Calculated properties

cubic BAs, interstitial oxygen atom, charge q = 0, n_def = 1×10²⁰ cm⁻³; HSE06 (partly with r²SCAN force constants) + T-matrix and Boltzmann transport (remark: the same calculation in r2SCAN missed its lab check; from a small supercell, whose images affect the defect strongly; rough, as an atom is too loosely held to be harmonic); lattice thermal conductivity κL at 300 K with the defect modeled as a massless force-constant perturbation: 223 W m-1 K-1
H interstitial defect near the Al2O3–GaN(0001) interface, 2.0 Å into amorphous Al2O3 from interface 2, N face (000-1) of GaN against Al2O3, bonded to 1 O at charge +1 and to 2 Al at charge -1; TASK (remark: one site in one model; its depth differs with its charge; the same calculation in HSE06 missed its lab check); spacing of the (q/q−1) and (q+1/q) charge transition levels, U_eff = ε(q/q−1) − ε(q+1/q), at q = 0: -3.40 eV
bare InP(110), F atom (bonded to In of the surface) of reacted F2 (split into F (on P) and F (on In)), coverage 0.68 per nm²; r²SCAN on r²SCAN+rVV10 geometries (remark: other products may be lower); Bader charge on F in the ground state: -0.74 e; F Bader charge (core-hole state, incl. hole charge): 0.00 e; adsorbate Bader electron gain in the core-hole state (overstates charge transfer): 0.25
InGaZnO4:Y (R3m, 25% substitution on the Ga site, [Y] = 3.1×10²¹ cm⁻³), crystal with separate Ga and Zn layers, neutral dopants in a periodic supercell, undoped r2SCAN lattice parameters, without SOC; LAK on r²SCAN geometries (remark: the same calculation in HSE06 missed its lab check); calculated Δ(EC − EV) on doping for the host-like band edges: 0.182 eV
amorphous mixed oxide of indium, gallium and zinc in the atomic proportions 1:1:2, O atom (neighbours Zn at 1.90 Å (which has 4 O), Zn at 1.94 Å (4 O), Zn at 2.06 Å (4 O), In at 2.28 Å (4 O); 3.19 Å from the defect) at an O vacancy holding one H (charge 0; as H on metal; the missing O was bonded to 1 In and 2 Zn; nearest metals In at 1.6 Å, Zn at 2.2 Å, Zn at 2.4 Å, Zn at 3.1 Å and Ga at 3.4 Å); r2SCAN (remark: a learned potential made the glass; it may ionize in a larger cell; this form is never the stable one in HSE06); local s spin magnetization inside the PAW sphere: 0.007 electrons; l = 1 projected spin population in the atom's PAW augmentation sphere: 0.078 electrons
gaseous IrCl3(OH), name: trichloro(hydroxo)iridium; ωB97M-V without VV10//ωB97X-D3(BJ); dipole moment μ: 1.13 D
cubic CoSi (space group #198), self-supporting film (orientation (100), thickness 1.75 nm), 32 atomic layers, both surfaces Co/Si-terminated and cut 0.87 Å above the next Co/Si plane, T = 300 K, transport along the higher-conductivity in-plane <100> direction; PBEsol on rescaled r²SCAN geometries (remark: not checked against measurements; functionals differ widely on its moments); width-normalised ballistic conductance for a chemical potential shift of -0.2 eV: 5.70 G₀/nm; width-normalised ballistic conductance for a chemical potential shift of -0.1 eV: 4.79 G₀/nm; width-normalised ballistic conductance for a chemical potential shift of +0.1 eV: 5.09 G₀/nm; width-normalised ballistic conductance for a chemical potential shift of +0.2 eV: 5.02 G₀/nm
MoC (space group P-6m2), slip by 1/3[2-1-10] on (01-11); RPBE on r²SCAN geometries (remark: not checked against measurements); γ_usf, relaxed parallel as well as perpendicular to the slip plane: 2166 mJ/m²